Simulation summary

We ran DFT-r2SCAN on interstitial Cu in inverse spinel Zn2SnO4 (space group Imma) (remark: may include the filling of a band) and found that its interstitial copper binding energy is -2.77 eV.
When Sr2Pt2Sn (space group Fdd2) is calculated with DFT-r2SCAN, the mass per unit volume is 8.93 g/cm^3, the formation energy with respect to competing phases is 19 meV per atom, the cohesive energy of the solid is 4.56 eV/atom and the D(EF) is 0.31 per eV per atom.
We ran r²SCAN+rVV10 on the (102) surface of AgCuZnSiTe4 (space group I-4) and found that its surface energy γ is 0.52 J/m^2.
When Y2CaO4 (space group Pnma) is calculated with DFT-HSE06, the calculated bandgap energy is 5.32 eV.
We ran DFT-r2SCAN on Y5Gd3O12 (space group R-3) and found that its atomic volume is 15.2 Å³ per atom.
When HgAg2GeSe2S2 (space group Pc) is calculated with DFT-r2SCAN, the heat of formation is -0.28 eV/atom.
When the (111) surface of Ru5TaSc4 (space group P4/mmm) is calculated with r²SCAN+rVV10, the surface energy γ is 2.65 J/m^2.
When Rh4SrAs2 (space group P42/mnm) is calculated with DFT-r2SCAN, the incompressibility is 162 GPa.
When a neutral O vacancy in Hf15CaO31 (space group P1) (O-rich) is calculated with DFT-r2SCAN, the E_form is 5.66 eV.
We ran G₀W₀@r²SCAN (with r²SCAN's spin-orbit coupling added) on Ba2CdSe3 (space group Pnma) and found that its calculated spin-orbit-corrected G0W0 minimum direct gap is 2.99 eV and its calculated offset of the smallest direct gap above the band gap in G0W0 with SOC is 0.00 eV.
We ran the study of adsorption in HSE06+D4 (starting from r²SCAN+rVV10's structures) on the (100) surface of BeZn3Te4 (space group P-43m) and found that its ΔE_S* (HSE06+D4) is 0.33 eV.
We ran r²SCAN+rVV10 on Mn5GeSi2 (space group Amm2) and found that its mass per unit volume is 6.48 g/cm^3, its formation energy with respect to competing phases is 8 meV per atom, its cohesive energy of the solid is 4.21 eV/atom and its D(EF) is 0.33 per eV per atom.
When the (111) surface of Al3Os (space group P42/mnm) is calculated with r²SCAN+rVV10 (remark: may be polar), the surface energy γ is 1.97 J/m^2.
When GaMgAgTe3 (space group I-42d) is calculated with derived from HSE06, and from the study of doping limits (r²SCAN, against HSE06's band edges), the width of the Fermi-level window between the doping limits is 0.77 eV.
When Nb5ZrC4 (space group C2/m) is calculated with DFT-r2SCAN, the net spin moment is 0.00 μB per atom.
We ran r²SCAN+rVV10 on Sn3CuBa (space group I4mm) and found that its incompressibility is 56 GPa.
We ran DFT-r2SCAN on Al4Co2Mn (space group R-3m) (elements: metals) and found that its E_form of the lowest-energy stoichiometric antisite pair is 1.25 eV.
When CuScSeS (space group P3m1) is calculated with r²SCAN+rVV10, the heat of formation is -1.39 eV/atom.
We ran DFT-r2SCAN on AlTa3B8 (space group P6/mmm) and found that its incompressibility is 288 GPa.
We ran G₀W₀@r²SCAN (with r²SCAN's spin-orbit coupling added) on NaSbI4 (space group C2/m) and found that its calculated spin-orbit-corrected G0W0 minimum direct gap is 2.38 eV and its calculated offset of the smallest direct gap above the band gap in G0W0 with SOC is 0.06 eV.
We ran DFT-r2SCAN on a neutral O vacancy in ilmenite-type VCuO3 (space group R-3) and found that its net magnetic moment of the vacancy supercell relative to the pristine supercell is 2 μB.
When MoHfN2 (space group R-3m) is calculated with DFT-r2SCAN, the net spin moment is 0.00 μB per atom.
When V6O13 (space group Fmmm) is calculated with DFT-r2SCAN, the shear modulus of elasticity is 69 GPa and the modulus of elasticity in tension is 184 GPa.
We ran r²SCANh on RuSi2 (space group Cmce) and found that its net spin moment is 0.00 μB per atom.